Simulation summary

| compound | space group | functional | V$_{zz}$(Rb) [×10²¹ V/m²] | Rb quadrupolar asymmetry parameter η$_Q$ | size of the Rb NMR quadrupolar coupling C$_Q$ [MHz] | highest Rb NQR frequency [MHz] |
|---|---|---|---|---|---|---|
| RbC3O3 | C2/m | DFT-r2SCAN | 6.60 | 0.58 | 21.3 | 11.2 |